Computed values

- ordered MoGe₀.₅Si₁.₅ [Cm]: PBEsol polycrystalline P-wave velocity 7.965 km s⁻¹, transverse wave speed c_T in a polycrystalline solid 5.040 km s⁻¹, θ_D from elastic constants 690.7 K
- half-Heusler NaCdAs: PET-MAD-S 1.6 (machine-learned potential) polycrystalline P-wave velocity 3.976 km s⁻¹, transverse wave speed c_T in a polycrystalline solid 2.290 km s⁻¹, θ_D from elastic constants 265.6 K
- Tb2B [R-3m]: PBEsol polycrystalline P-wave velocity 2.510 km s⁻¹, transverse wave speed c_T in a polycrystalline solid 1.250 km s⁻¹, θ_D from elastic constants 146.2 K
- ordered Mg₀.₄Zn₀.₂Cd₀.₄S₀.₄Te₀.₆ [Cm]: PBEsol polycrystalline P-wave velocity 3.796 km s⁻¹, transverse wave speed c_T in a polycrystalline solid 1.856 km s⁻¹, θ_D from elastic constants 204.2 K
- InZrCu₄ [F-43m]: PET-OMat-S (machine-learned potential) polycrystalline P-wave velocity 4.386 km s⁻¹, transverse wave speed c_T in a polycrystalline solid 1.956 km s⁻¹, θ_D from elastic constants 266.9 K
- ordered Al₀.₅In₀.₅P [Cm]: r²SCAN polycrystalline P-wave velocity 6.029 km s⁻¹, transverse wave speed c_T in a polycrystalline solid 3.351 km s⁻¹, θ_D from elastic constants 391.0 K
- CsK₂Bi [Fm-3m]: PET-OMAD-S (machine-learned potential) polycrystalline P-wave velocity 2.294 km s⁻¹, transverse wave speed c_T in a polycrystalline solid 1.355 km s⁻¹, θ_D from elastic constants 129.6 K
- ordered Cs₁.₅Na₀.₅Mo₀.₅W₀.₅O₄ [P3m1]: PBEsol polycrystalline P-wave velocity 2.916 km s⁻¹, transverse wave speed c_T in a polycrystalline solid 1.560 km s⁻¹, θ_D from elastic constants 190.6 K
- Mg2CdTe2Se [Cmc21]: PBEsol polycrystalline P-wave velocity 3.623 km s⁻¹, transverse wave speed c_T in a polycrystalline solid 1.689 km s⁻¹, θ_D from elastic constants 179.7 K
- ordered RuAl₀.₅Ga₀.₅ [P4/mmm]: PBEsol polycrystalline P-wave velocity 6.314 km s⁻¹, transverse wave speed c_T in a polycrystalline solid 3.433 km s⁻¹, θ_D from elastic constants 481.7 K
- Cs₂K₂ZnBiP [R3m]: PBEsol polycrystalline P-wave velocity 2.383 km s⁻¹, transverse wave speed c_T in a polycrystalline solid 1.299 km s⁻¹, θ_D from elastic constants 123.7 K
- TiRu₂Al₃ [Pm]: PBEsol polycrystalline P-wave velocity 6.255 km s⁻¹, transverse wave speed c_T in a polycrystalline solid 3.394 km s⁻¹, θ_D from elastic constants 462.1 K
- VRh [Pm-3m]: HSE06 (remark: doubtful: the cell is unstable against strain in DFT) polycrystalline P-wave velocity 5.753 km s⁻¹, transverse wave speed c_T in a polycrystalline solid 3.062 km s⁻¹, θ_D from elastic constants 421.6 K
- W₆Pb₂GeP₃ [Cmm2]: PBEsol polycrystalline P-wave velocity 4.513 km s⁻¹, transverse wave speed c_T in a polycrystalline solid 2.666 km s⁻¹, θ_D from elastic constants 345.7 K
- Al₃PAsSb [Imm2]: PBEsol polycrystalline P-wave velocity 5.754 km s⁻¹, transverse wave speed c_T in a polycrystalline solid 3.209 km s⁻¹, θ_D from elastic constants 369.3 K
- antiperovskite Ba₃SnO: PBEsol polycrystalline P-wave velocity 3.678 km s⁻¹, transverse wave speed c_T in a polycrystalline solid 2.182 km s⁻¹, θ_D from elastic constants 228.3 K
- Ba₃GeO₅ [P-43m]: MACE-MPA-0 (machine-learned potential) polycrystalline P-wave velocity 4.394 km s⁻¹, transverse wave speed c_T in a polycrystalline solid 2.175 km s⁻¹, θ_D from elastic constants 267.6 K
- LiGaSeS [I2₁2₁2₁]: PBEsol polycrystalline P-wave velocity 4.321 km s⁻¹, transverse wave speed c_T in a polycrystalline solid 2.308 km s⁻¹, θ_D from elastic constants 277.1 K
- GaBNSb [P3m1]: PBEsol polycrystalline P-wave velocity 5.715 km s⁻¹, transverse wave speed c_T in a polycrystalline solid 3.277 km s⁻¹, θ_D from elastic constants 440.1 K, Fermi-surface average of v_F 4.085 10⁵ m/s
- BeZn₃Cd₂S₄Se₂ [P1]: PBEsol polycrystalline P-wave velocity 4.760 km s⁻¹, transverse wave speed c_T in a polycrystalline solid 2.434 km s⁻¹, θ_D from elastic constants 295.3 K
- In₅GaAsP₃Sb₂ [P1]: PBEsol polycrystalline P-wave velocity 4.179 km s⁻¹, transverse wave speed c_T in a polycrystalline solid 2.246 km s⁻¹, θ_D from elastic constants 246.8 K
- Mo3CuAl2 [Amm2]: PBEsol polycrystalline P-wave velocity 6.046 km s⁻¹, transverse wave speed c_T in a polycrystalline solid 3.015 km s⁻¹, θ_D from elastic constants 413.6 K
- K₂Li₄LaAcAs₄ [C2/m]: PBEsol polycrystalline P-wave velocity 3.869 km s⁻¹, transverse wave speed c_T in a polycrystalline solid 2.437 km s⁻¹, θ_D from elastic constants 274.4 K
- ordered Ga₀.₂₅Al₀.₇₅Sb₀.₂₅As₀.₇₅ [Pmm2]: HSE06 polycrystalline P-wave velocity 5.428 km s⁻¹, transverse wave speed c_T in a polycrystalline solid 3.137 km s⁻¹, θ_D from elastic constants 357.6 K
- Mo₃Bi [Pm-3n]: PET-OMAD-S (machine-learned potential) polycrystalline P-wave velocity 5.132 km s⁻¹, transverse wave speed c_T in a polycrystalline solid 2.593 km s⁻¹, θ_D from elastic constants 337.2 K
- ordered InAs₀.₂₅P₀.₇₅ [Cm]: PBEsol polycrystalline P-wave velocity 4.559 km s⁻¹, transverse wave speed c_T in a polycrystalline solid 2.459 km s⁻¹, θ_D from elastic constants 275.7 K
- LaYSc2Au4Ga4 [C2/m]: PBEsol polycrystalline P-wave velocity 4.189 km s⁻¹, transverse wave speed c_T in a polycrystalline solid 2.295 km s⁻¹, θ_D from elastic constants 281.6 K
- Mg3Cu6Al2Ga [C2/m]: PBEsol polycrystalline P-wave velocity 5.246 km s⁻¹, transverse wave speed c_T in a polycrystalline solid 2.778 km s⁻¹, θ_D from elastic constants 385.7 K
- MgGeAsP [I2₁2₁2₁]: LDA polycrystalline P-wave velocity 5.287 km s⁻¹, transverse wave speed c_T in a polycrystalline solid 2.777 km s⁻¹, θ_D from elastic constants 326.9 K
- TiAuAl [F-43m]: PET-OMAD-S (machine-learned potential) polycrystalline P-wave velocity 5.189 km s⁻¹, transverse wave speed c_T in a polycrystalline solid 2.817 km s⁻¹, θ_D from elastic constants 354.4 K
- Ti₂Ni₃Pd₃ [C222]: HSE06 polycrystalline P-wave velocity 5.715 km s⁻¹, transverse wave speed c_T in a polycrystalline solid 2.942 km s⁻¹, θ_D from elastic constants 415.0 K
- cubic antiperovskite Ca₃SnO: PET-OMAD-S (machine-learned potential) polycrystalline P-wave velocity 5.574 km s⁻¹, transverse wave speed c_T in a polycrystalline solid 3.442 km s⁻¹, θ_D from elastic constants 404.9 K